First-principles data

hexagonal Mg3Pt (No. 194), (0001) face, top layer Mg, then MgPt; DFT (r2SCAN); isotropic part of the surface stress tensor (positive for tension) 1.8 N/m
rhombohedral MgCN2 (No. 166), point defect N(i), at the defect's most favorable μ limit; r²SCAN with HSE06 band edges; E_f(q = +1, EF = E_VBM) 5.05 eV; E_f(q = 0, EF = E_VBM) 5.37 eV; E_f(q = -1, EF = E_VBM) 7.82 eV; E_f(q = -2, EF = E_VBM) 12.05 eV; E_f(q = -3, EF = E_VBM) 15.80 eV
trigonal Ce2N2Se (No. 164), point defect V(Se) (q = 0), Se-rich conditions; DFT (r2SCAN); formation energy E_f 3.13 eV
AgCd2GaSe4 (I-42m), Ag on Cd's site, in the growth that favours it most; r²SCAN+rVV10 with HSE06 band edges; E_f(q = 0, EF = E_VBM) 0.60 eV; E_f(q = -1, EF = E_VBM) 1.11 eV
monoclinic Ba2Sn3O8 (No. 12), point defect K(Ba), at the defect's most favorable μ limit; r²SCAN with HSE06 band edges; formation energy ΔEf with the Fermi level at the center of the bandgap 0.66 eV
BaAl2Cl8 (P2/c); r²SCAN+rVV10; exfoliation energy (E_exf) 8.1 meV/Å^2; layer exfoliation energy (ΔE_exf) 33 meV atom⁻¹; monolayer E_vac − E_VBM 8.41 eV; depth of the monolayer conduction band minimum below the vacuum level 2.04 eV; monolayer thickness excluding van der Waals radii 5.22 Å
orthorhombic CaFe4O6 (No. 63), (1 3 0) face, top layer half a plane of CaO, then O; r²SCAN+U; μ_loc (topmost Fe atoms) 3.80 μ_B
cubic ZnTe (No. 216), Cl(Te)-H(i) associate; DFT (r2SCAN); association energy (energy cost of separating the pair) for Cl(Te) (q = +1) + H(i) (q = +1) → (Cl(Te)-H(i)) (q = +2) -0.28 eV; association energy (energy cost of separating the pair) for Cl(Te) (q = +1) + H(i) (q = -1) → (Cl(Te)-H(i)) (q = 0) 1.19 eV
La2SiO5 (P21/c), (102) surface, ending in 2 O over O, from the bulk band edges; DFT (r2SCAN); ionization potential (IP) 6.28 eV
trigonal SrPb2(BO3)2 (No. 147); r²SCAN+rVV10; exfoliation energy (E_exf) 13.7 meV/Å^2; layer exfoliation energy (ΔE_exf) 28 meV atom⁻¹; interlayer binding energy for an energetically more favourable stacking 14.3 meV/Å^2; monolayer E_vac − E_VBM 5.30 eV
scheelite SrWO4, point defect H(i), at the defect's most favorable μ limit; r²SCAN with HSE06 band edges; E_f(q = +1, EF = E_VBM) -1.84 eV; E_f(q = 0, EF = E_VBM) 2.47 eV; E_f(q = -1, EF = E_VBM) 6.57 eV
CuC4N2H4Cl2 (C2/m), (100) surface, ending in 2 H over Cl, from the bulk band edges; r²SCAN+rVV10; CBM depth below vacuum 4.72 eV